Calculated properties

crystal  space group  system  method  remark  result
pristine cobalt (0001) substrate  -  C atom (in CH3Al; bonded to 3 H and Al) of reacted AlHMe2 (split into CH3Al (on Co), H (on Co) and CH3 (on Co)), coverage 1.19 per nm²  r2SCAN on r2SCAN+rVV10 geometries  other products may be lower  Bader atomic charge q(C) in the electronic ground state -0.80 e
fluorinated m-HfO2(-111) at a coverage of 18.3 F atoms nm⁻²  -  C atom (bonded to 3 H and O) of intact adsorbed SiMe3(OMe), coverage 0.76 per nm²  r2SCAN on r2SCAN+rVV10 geometries  the surface is metastable, as it has a lower form; a bond of the surface opens  Bader atomic charge q(C) in the electronic ground state 0.36 e; atoms-in-molecules (AIM) charge on C with the core vacancy present and its charge counted -0.61 e; Bader electrons gained by the adsorbate upon core-hole creation (overestimates the charge transfer) 0.11
4H-SiC  P63mc  N on C's site next to O on C's site, 4H polytype, charge -1, on the C site with 4 Si at 1.89 Å and the C site with 4 Si at 1.88 to 1.90 Å  r²SCAN  -  Bader charge of one C atom 2.8 Å from the defect center -2.77 e; Bader charge of one Si atom 3.1 Å from the defect center 2.75 e; Bader charge of one Si atom 3.2 Å from the defect center 1.95 e; Bader charge of one C atom 3.3 Å from the defect center -2.75 e; Bader charge of one Si atom 3.4 Å from the defect center 2.82 e; Bader charge of one C atom 4.0 Å from the defect center -2.73 e
hydroxylated monoclinic ZrO2(-111), with 4.5 bridging OH per nm²  -  C atom (bonded to O and Ru; one of 3 alike) of intact adsorbed tricarbonyl(1,3-cyclohexadiene)ruthenium, coverage 0.75 per nm²  r2SCAN on r2SCAN+rVV10 geometries  -  Bader atomic charge q(C) in the electronic ground state 0.95 e; atoms-in-molecules (AIM) charge on C with the core vacancy present and its charge counted 0.41 e; Bader electrons gained by the adsorbate upon core-hole creation (overestimates the charge transfer) 0.11; spread of initial-state C 1s binding-energy shifts over like sites (maximum minus minimum) 0.07 eV
F/AlN(0001) at θ = 0.75 F per surface Al  -  C atom (in C3H9Si; bonded to 3 H and Si; one of 3 alike) of reacted SiMe3Cl (split into C3H9Si (on F) and Cl (on Al)), coverage 1.00 per nm²  r2SCAN on r2SCAN+rVV10 geometries  the slab has an unscreened polarization field; other products may be lower  Bader atomic charge q(C) in the electronic ground state -0.86 e; atoms-in-molecules (AIM) charge on C with the core vacancy present and its charge counted -1.44 e; Bader electrons gained by the adsorbate upon core-hole creation (overestimates the charge transfer) 0.08; spread of initial-state C 1s binding-energy shifts over like sites (maximum minus minimum) 0.29 eV
β-Si3N4 (0001) facet functionalized with OH at 6.0/nm² and NH at 6.0/nm²  -  C atom (in C8H25N4Zr; bonded to 3 H and N; one of 8 alike) of reacted Zr(NMe2)4 (turned into C8H25N4Zr (with H from the slab, on O)), coverage 0.67 per nm²  r2SCAN on r2SCAN+rVV10 geometries  the surface is metastable, as it has a lower form; other products may be lower  Bader atomic charge q(C) in the electronic ground state 0.34 e; atoms-in-molecules (AIM) charge on C with the core vacancy present and its charge counted -0.77 e; Bader electrons gained by the adsorbate upon core-hole creation (overestimates the charge transfer) 0.08; spread of initial-state C 1s binding-energy shifts over like sites (maximum minus minimum) 0.84 eV
p(2×2)-O/Ir(111) (0.25 ML, fcc hollow)  -  C atom (bonded to 3 H, and to Ir of the surface) of intact adsorbed CH3, coverage 0.98 per nm²  r2SCAN on r2SCAN+rVV10 geometries  -  Bader atomic charge q(C) in the electronic ground state -0.16 e; atoms-in-molecules (AIM) charge on C with the core vacancy present and its charge counted -1.11 e; Bader electrons gained by the adsorbate upon core-hole creation (overestimates the charge transfer) 0.67
Si(100)-(2×1), with one NH2 and one H on each dimer, and every NH2 on the same side of the row  -  C atom (bonded to 3 H and C; one of 2 alike) of intact adsorbed AlMe2(OiPr), coverage 0.85 per nm²  r2SCAN on r2SCAN+rVV10 geometries  -  Bader atomic charge q(C) in the electronic ground state -0.03 e; atoms-in-molecules (AIM) charge on C with the core vacancy present and its charge counted -1.11 e; Bader electrons gained by the adsorbate upon core-hole creation (overestimates the charge transfer) 0.07
bare InP(110)  -  C atom (in C6H18N3Sn; bonded to 3 H and N; C-N 1.48 Å; one of 2 alike) of reacted Sn(NMe2)4 (split into C6H18N3Sn (on In) and C2H6N (on P)), coverage 0.68 per nm²  r2SCAN on r2SCAN+rVV10 geometries  other products may be lower  Bader atomic charge q(C) in the electronic ground state 0.28 e; atoms-in-molecules (AIM) charge on C with the core vacancy present and its charge counted -0.82 e; Bader electrons gained by the adsorbate upon core-hole creation (overestimates the charge transfer) 0.19
pristine aluminum (111) substrate  -  C atom (in CO; bonded to O, and to Al of the surface) of the adsorbed product of the step CoCp(CO)2 → Co(C5H5)(CO)* + CO*, coverage 0.91 per nm²  r2SCAN on r2SCAN+rVV10 geometries  the product may have lower forms  Bader atomic charge q(C) in the electronic ground state 0.59 e; atoms-in-molecules (AIM) charge on C with the core vacancy present and its charge counted -0.08 e; Bader electrons gained by the adsorbate upon core-hole creation (overestimates the charge transfer) 1.12
amorphous Al2O3 surface with OH at an areal density of 7.2 nm⁻²  -  C atom (bonded to 3 H and C; one of 8 alike) of intact adsorbed Hf(OiPr)4, coverage 0.45 per nm²  r2SCAN on r2SCAN+rVV10 geometries  one small patch, and a learned potential made the glass; the surface is metastable, as it has a lower form  Bader atomic charge q(C) in the electronic ground state -0.02 e; atoms-in-molecules (AIM) charge on C with the core vacancy present and its charge counted -1.14 e; Bader electrons gained by the adsorbate upon core-hole creation (overestimates the charge transfer) 0.07; spread of initial-state C 1s binding-energy shifts over like sites (maximum minus minimum) 0.56 eV
pristine copper (111) substrate  -  C atom (bonded to 3 H and O; C-O 1.42 Å; one of 2 alike) of intact adsorbed Al(OMe)3, coverage 1.14 per nm²  r2SCAN on r2SCAN+rVV10 geometries  -  Bader atomic charge q(C) in the electronic ground state 0.49 e; atoms-in-molecules (AIM) charge on C with the core vacancy present and its charge counted -0.61 e; Bader electrons gained by the adsorbate upon core-hole creation (overestimates the charge transfer) 0.42; spread of initial-state C 1s binding-energy shifts over like sites (maximum minus minimum) 0.05 eV
Mo(110) with one threefold-site O atom per two top-layer Mo atoms (2×1 periodicity)  -  C atom (bonded to 2 H and 2 C; one of 2 alike) of intact adsorbed tricarbonyl(1,3-cyclohexadiene)ruthenium, coverage 0.89 per nm²  r2SCAN on r2SCAN+rVV10 geometries  a bond of the surface opens  Bader atomic charge q(C) in the electronic ground state 0.05 e
H-covered Ru(0001) (θ = 1 ML, fcc sites)  -  C atom (bonded to 2 H and C, and to 2 Ru of the surface) of intact adsorbed C2H2, coverage 0.99 per nm²  r2SCAN on r2SCAN+rVV10 geometries  at best metastable, as a reacted form is lower; a bond of the surface opens  Bader atomic charge q(C) in the electronic ground state -0.23 e; atoms-in-molecules (AIM) charge on C with the core vacancy present and its charge counted -1.22 e; Bader electrons gained by the adsorbate upon core-hole creation (overestimates the charge transfer) 0.80
(101)-oriented α-cristobalite SiO2 with a single-silanol surface concentration of 4.9 × 10¹⁴ cm⁻²  -  C atom (bonded to 3 H and In; one of 2 alike) of intact adsorbed InMe2Cl, coverage 0.61 per nm²  r2SCAN on r2SCAN+rVV10 geometries  -  Bader atomic charge q(C) in the electronic ground state -0.33 e; atoms-in-molecules (AIM) charge on C with the core vacancy present and its charge counted -1.20 e; Bader electrons gained by the adsorbate upon core-hole creation (overestimates the charge transfer) 0.07
chlorine-passivated Si0.5Ge0.5(100)-2×1 surface (one Cl on each dimer atom)  -  C atom (in CH3AlCl; bonded to 3 H and Al) of reacted AlMe2Cl (split into CH3AlCl2 (with Cl from the slab, on Cl) and CH3 (on Si)), coverage 0.82 per nm²  r2SCAN on r2SCAN+rVV10 geometries  one random arrangement of the alloy; other products may be lower  Bader atomic charge q(C) in the electronic ground state -0.71 e; atoms-in-molecules (AIM) charge on C with the core vacancy present and its charge counted -1.37 e; Bader electrons gained by the adsorbate upon core-hole creation (overestimates the charge transfer) 0.13